| Crystal | System | Functional | Remark | Segregation energy from a substitutional site in bulk Ru (negative if bound) [eV] |
|---|---|---|---|---|
| F at the Σ7 symmetric tilt grain boundary with [0001] tilt axis and (21-30) boundary plane in hcp Ru | most compressed Ru substitutional site, solute coverage 1/0.61 nm⁻² | r²SCAN | this method missed its lab check; the solute relaxes over 1 Å off that site | -2.05 |